Simulation summary

the reaction CH2C* → CH2* + C* on Si-terminated TiSi(210) (axes b < c < a)
functional: harmonic transition-state theory on rev-vdW-DF2
remark: this method missed its lab check on barriers
log10 k_fwd (s⁻¹) at 200 °C: -5.9
log10 k_fwd (s⁻¹) at 300 °C: -2.6
log10 k_fwd (s⁻¹) at 400 °C: -0.3

two-atom system of uncharged Re and Pb in free space, zero of energy at infinitely separated atoms, lowest electronic state obtained
functional: scalar-relativistic Hartree-Fock
remark: not checked against measurements; lacks spin-orbit coupling, which matters here
interaction potential at an internuclear distance of 2 Å: 6.470 eV
interaction potential at an internuclear distance of 2.2 Å: 2.283 eV
interaction potential at an internuclear distance of 2.4 Å: 0.363 eV